Simulation summary

At the GGA-PBEsol level, AsTeY [P4/nmm] shows a volume of 24.1 Å³ per atom.